Calculated properties

According to r²SCAN+rVV10, α-In2Se3-prototype In2S3 bilayer (top layer fourfold side up, bottom layer fourfold side down) sliding from AbBcA BaCcB to AbBcA CbAaC (under a normal load of 8 GPa, stacking sequence read from the bottom, uppercase = anion) (remark: not checked against measurements; a layer's own planes slip at some shifts, so it may keep its form only by symmetry) has a lattice constant (fixed at the monolayer value) of 3.868 angstrom, a change in the electrostatic potential step (top vacuum minus bottom vacuum) of -16.1 mV and a switchable P_2D (half the absolute change in vertical dipole per area) of 0.071 pC/m.

At the r²SCAN+rVV10 level, a bilayer of GaSe-type GaInS2 (S-In-Ga-S from the bottom) on GaSe sliding from AbbA BccB to AbbA CaaC stacking (anion positions in capital letters, lowest plane first, strained to remove the lattice mismatch) (remark: not checked against measurements) shows a lattice constant a of 3.731 angstrom, a biaxial strain Δa/a_0 of the GaSe sheet of -0.54 %, a biaxial strain of the GaSe-type GaInS2 (S-In-Ga-S from the bottom) layer of 0.57 %, a magnitude of the electrostatic potential step across a lone GaSe-type GaInS2 layer on this lattice of 0.378 V, a change in the electrostatic potential step (top vacuum minus bottom vacuum) of 10.3 mV and a switchable P_2D (half the absolute change in vertical dipole per area) of 0.046 pC/m.

According to rev-vdW-DF2, a stack of 6 MoS2 monolayers in AbA CaC AbA BcB AbA BcB order (bottom-up stacking notation, uppercase anions) (remark: not checked against measurements) has a lattice constant (fixed at the monolayer value) of 3.163 angstrom, an electrostatic potential of the top vacuum region relative to the bottom one of -63.4 mV and a 2D polarization P_z (+z upward, normal to the layers) of -0.561 pC/m.

According to optB86b-vdW, a 5-layer stack of InSe in AbbA CaaC BccB CaaC AbbA stacking (sites lettered from the bottom, anions in capitals) (remark: not checked against measurements) has a lattice constant (fixed at the monolayer value) of 4.022 angstrom, an electrostatic potential of the top vacuum region relative to the bottom one of 0.0 mV and a 2D polarization P_z (+z upward, normal to the layers) of 0.000 pC/m.

According to rev-vdW-DF2, 6-layer WSe2 with the layer registry AbA/BcB/AbA/CaC/BcB/CaC (bottom-up stacking notation, uppercase anions) (remark: not checked against measurements) has a lattice constant (fixed at the monolayer value) of 3.299 angstrom, an electrostatic potential of the top vacuum region relative to the bottom one of 53.3 mV and a 2D polarization P_z (+z upward, normal to the layers) of 0.472 pC/m.

According to r²SCAN+rVV10, a bilayer of H-MoSTe (S-Mo-Te from the bottom) sliding from AbA BaB to AbA CbC stacking (bottom-up stacking notation, uppercase anions) has a lattice constant (fixed at the monolayer value) of 3.350 angstrom.

At the DFT-LDA level, ZrSSe over SnS2 (Se, Zr and S planes from the bottom up) under AbC AbC-to-AbC BcA sliding (anion positions in capital letters, lowest plane first, strained to remove the lattice mismatch) (remark: not checked against measurements) shows a lattice constant a of 3.638 angstrom, a change in the electrostatic potential step (top vacuum minus bottom vacuum) of 56.3 mV, a switchable P_2D (half the absolute change in vertical dipole per area) of 0.249 pC/m, an interlayer sliding barrier out of the AbC AbC stacking of 36.46 meV per unit cell, a sliding barrier per area out of AbC AbC stacking of 3.182 meV/Å² and a sliding barrier relative to AbC BcA stacking of 7.13 meV per unit cell.

At the DFT-LDA level, a bilayer of SnSSe (Se-Sn-S from the bottom) on PtSe2 sliding from AbC AcB to AbC BaC stacking (sites lettered from the bottom, anions in capitals, strained to a common lattice) (remark: not checked against measurements) shows a lattice constant a of 3.687 angstrom.

At the r²SCAN+rVV10 level, a bilayer of GaSe-type Ga2SSe (S-Ga-Ga-Se from the bottom) on GaSe sliding from AbbA BccB to AbbA CaaC stacking (anion positions in capital letters, lowest plane first, strained to remove the lattice mismatch) (remark: not checked against measurements) shows a lattice constant a of 3.706 angstrom, a biaxial strain Δa/a_0 of the GaSe sheet of -1.19 %, a biaxial strain of the GaSe-type Ga2SSe (S-Ga-Ga-Se from the bottom) layer of 1.15 %, a magnitude of the electrostatic potential step across a lone GaSe-type Ga2SSe layer on this lattice of 0.219 V, a change in the electrostatic potential step (top vacuum minus bottom vacuum) of 18.7 mV and a switchable P_2D (half the absolute change in vertical dipole per area) of 0.083 pC/m.